First-principles data

PBEsol predicts that the point defect H_i (q = 0) in rhombohedral Zr4NbN5 (space group R-3m) (30-atom supercell) has a density of states within about 0.4 eV of the Fermi level of 0.319 states/eV per atom.
PET-OMat-S (machine-learned potential) predicts that rhombohedral Co4NiCu2 (space group R-3m) has a volume of 11.1 Å³/atom.
r2SCAN gives tetragonal ordered Hf0.2Zr0.6Ti0.2N (space group I4mm) a density of states within about 0.4 eV of the Fermi level of 0.359 states/eV per atom.
HSE06 predicts that monoclinic CuAu11Si2 (space group Cm) (distant pair) has a density of states within about 0.4 eV of the Fermi level of 0.267 states/eV per atom.
r2SCAN gives cubic Cr2CoGe (space group F-43m) (remark: doubtful) a density of states within about 0.4 eV of the Fermi level of 0.549 states/eV per atom, a spin polarisation near the Fermi level of 89.95 % and a largest spin moment on one atom of 2.614 μB.
r²SCAN+SOC gives the (10-10) surface of IrAl6Si2 (space group P-62m) (11.5 Å film) a surface energy of 0.85 J/m2.
PBEsol predicts that the point defect C_N (site 1 of 3) in monoclinic Zr6N5 (space group C2/m) (1 out of 15) has a density of states within about 0.4 eV of the Fermi level of 0.335 states/eV per atom.
LDA gives a vanadium-on-Bi substitution in eulytine (bismuth orthosilicate) (1 out of 8) a net spin moment of the cell of 1.999 μB and a largest spin moment on one atom of 1.752 μB.
AM05 gives trigonal ordered LaPd2In0.5Al0.5 (space group P-3m1) a density of states within about 0.4 eV of the Fermi level of 0.552 states/eV per atom.
r²SCAN+rVV10 predicts that hexagonal Ti4CrAlC2 (space group P-6m2) has a density of states within about 0.4 eV of the Fermi level of 0.518 states/eV per atom, a spin polarisation near the Fermi level of 16.85 % and a largest spin moment on one atom of 3.064 μB.
HISS predicts that the (010) surface of Ti2TaAl3 (space group Cmmm) (17.8 Å film) has a calculated band gap of 0.00 eV.
HISS gives the point defect Al_Zn in cubic Ni6Zn2C (space group Fm-3m) (1 out of 8) a density of states within about 0.4 eV of the Fermi level of 0.219 states/eV per atom.
r2SCAN gives the point defect Cl_F (site 4 of 5) in monoclinic NaZr2VF11 (space group C2/m) (1 out of 22) a substitution energy of 2.59 eV.
PBEsol gives a (110)-oriented surface of cubic LiTiFePt (space group F-43m) (film thickness 4.2 Å) (remark: doubtful) a work function of 3.69 eV.
r2SCAN gives the point defect Pb_In in orthorhombic indium(II) sulfide (InS) (space group Pnnm) (1 out of 16) a lattice constant a of 4.565 Å, a lattice constant b of 10.85 Å, a lattice constant c of 3.981 Å, a mean distance from the doped site to its 4 nearest neighbours of 2.790 Å and a change in volume per atom of -0.676 %.
MACE-MPA-0 (machine-learned potential) gives trigonal Ni2AuInSb (space group P3m1) an elastic constant C44 of 37.46 GPa, a Poisson's ratio (Hill average) of 0.337, a longitudinal speed of sound in a polycrystal of 3.877 km/s, a transverse speed of sound in a polycrystal of 1.923 km/s and an elastic Debye temperature of 247.6 K.